First-principles data

crystal; case; functional; remark; surface-normal component of the infrared intensity per cell [km/mol]
α-cristobalite SiO2(101) with 4.9 single silanols per nm²; "band of the Si-O stretch of O bonded to Hf and Si (mixed with the Hf-O stretch of O bonded to Hf and Si; the higher in wavenumber of 2 such; one mode per cell) at the reacting site after the step Hf-O-H* + SiMe3(NMe2) → Hf-O-SiMe3* + HNMe2 (earlier: HfCl4 binds at O-H and loses Cl as HCl, then H2O replaces the grafted group's Cl with OH, releasing HCl (three times)), 1.6 nm² cell"; rev-vdW-DF2; "not checked against measurements; another conformer than in r2SCAN+rVV10; the product may have lower forms"; 120